PtNO$_2$F$_6$ [Cmmm] (under an applied pressure of 2 GPa) was studied in rVV10 (remark: without LO-TO splitting), where its highest zone-center phonon frequency equals 2316 cm⁻¹.
Within DFT (PBEsol), TaV$_2$N [C2/m] is found to have a formation energy of -0.83 eV per atom.
HfZr2O [Cmmm] was studied in DFT (PBEsol), where its formation energy equals -1.44 eV per atom.
CuAgAl2O4 [P-6m2] (1 + 1 superlattice) was studied in r2SCAN meta-GGA, where its formation energy equals -2.28 eV per atom.
Co2Cd2Ge [P-3m1] was studied in SevenNet-0 (machine-learned potential), where its lowest optical phonon at the zone centre (negative if imaginary) equals 84.65 cm⁻¹.
Within DFT (PBEsol), Ag2In [Fd-3m] (remark: without LO-TO splitting) is found to have a highest zone-center phonon frequency of 249 cm⁻¹.
Ti$_4$N [Cmmm] was studied in PBEsol+DMFT, where its largest lasting moment of a d shell in the paramagnet equals 0.156 μB, its largest instantaneous moment of a d shell equals 1.631 μB and its mass enhancement of the quasiparticles equals 1.234.
CaMg$_2$Te$_3$ [Immm] was studied in DFT (PBEsol), where its static dielectric constant equals 21.9.
WMoNiAl [F-43m] was studied in DFT (PBEsol), where its lowest optical phonon at the zone centre (negative if imaginary) equals 160.1 cm⁻¹.
BaCaAsBr [R$\bar{3}$m] was studied in DFT-LDA, where its calculated smallest direct gap equals 2.262 eV.
Ni$_2$AuCu$_3$ [P4/mmm] was studied in HISS, where its calculated band gap equals 0.00 eV.
NbTa7 [P4/mmm] was studied in HISS, where its volume equals 18.1 Å³ per atom.
Within DFT (PBEsol), ordered Sc$_{0.4}$Al$_{0.6}$N [Imm2] (remark: doubtful) is found to have a mean electron effective mass of 0.81 electron masses.
wurtzite MgSe (under biaxial strain of -1.2% in the (10$\bar{1}$0) plane) was studied in HSE06 hybrid DFT, where its calculated smallest direct gap equals 3.672 eV. When unstrained MgSe (zinc blende, F-43m) is measured, the band gap is 4.05 eV (300 K).
Zn$_2$HgSe$_2$Te [Cm] (under +2.25% shear between [100] and [010]) was studied in r2SCAN+D3(BJ), where its energy relative to the unstrained cell equals 0.829 meV/atom and its shear stress equals 0.483 GPa.
ordered Al$_{0.5}$In$_{0.5}$P$_{0.25}$As$_{0.75}$ [C2/m] (under biaxial strain of +3.6% in the (001) plane) was studied in CHGNet 0.3.0 (machine-learned potential), where its energy relative to the unstrained cell equals 22.70 meV/atom and its mean in-plane stress, positive in tension equals 2.372 GPa.
Al$_4$NP$_2$As [Pm] was studied in PET-MAD-S 1.6 (machine-learned potential), where its elastic Debye temperature equals 537.9 K.
Within r2SCAN meta-GGA, MgIr$_3$ [Imm2] (under an applied pressure of 6 GPa) is found to have a lattice constant a of 2.729 Å, a lattice constant b of 8.740 Å, a lattice constant c of 4.723 Å, a density of 17.71 g/cm³, a mean distance to the nearest neighbour of 2.644 Å and a shortest distance from Ir to its first shell of neighbours of 2.636 Å.
MgSiO$_3$ [P2$_1$/m] was studied in DD-RSH-CAM, where its calculated smallest direct gap equals 9.679 eV. In the lab, MgSiO3 (enstatite, Pbca) shows a band gap of 8.8 eV (300 K, normal-incidence specular reflectance).
B1 ScS (-0.75% [001] uniaxial strain) was studied in M06-SX, where its density of states within about 0.2 eV of the Fermi level equals 0.375 states/eV per atom, its mean Fermi velocity equals 10.61 10⁵ m/s, its energy relative to the unstrained cell equals 1.333 meV/atom and its uniaxial stress, positive in tension equals -2.325 GPa.
Within BEEF-vdW, LiSr$_2$AgSb$_2$ [P$\bar{6}$m2] is found to have a calculated band gap of 0.47 eV.
Within DFT (PBEsol), ordered Na$_2$PtSTe$_{0.5}$Se$_{0.5}$ [Cm] is found to have a volume of 22.4 Å³ per atom.
Within DFT (PBEsol), V$_2$CuC [R3m] (in the unit cell of V$_2$RhC) is found to have a resistivity at 300 K of 43.5 μΩ cm.
YTi$_2$InC [P4/mmm] was studied in r2SCAN meta-GGA, where its formation energy equals -0.55 eV per atom.